Simulation summary

## SnNb$_{2}$Ta (space group P-4m2)
Eliashberg theory (on r²SCAN's linear response, with PBEsol's spin-orbit correction) results
γ (r2SCAN, with SOC correction if any): 28.50 mJ/(mol K²)
superconducting transition temperature from anisotropic Eliashberg theory in r2SCAN, including any correction for spin-orbit coupling: 16.7 K
λ$_{e}$-ph: 1.60
superconducting transition temperature from isotropic Eliashberg theory: 16.5 K
relative spread of the superconducting gap over the Fermi surface (r2SCAN, with any SOC correction): 33 %
r2SCAN London penetration depth λ$_{L}$ in the clean limit, including any SOC correction: 111 nm
experiment: SnNb2Ta (Pm-3n): superconducting temperature = 16.4 K

## zircon-type NbBO$_{4}$, temperature: 300
HSE results
phonon thermal conductivity along c at 300 K from Boltzmann transport calculations with the HSE06 hybrid functional: 49.45 W/(m K)

## Ir3In3Ge4 (space group Im-3m), (100) surface
r²SCAN results
surface energy γ: 1.20 J/m2

## LiCuF4 (space group P21/c)
r²SCAN results
compression modulus: 67 GPa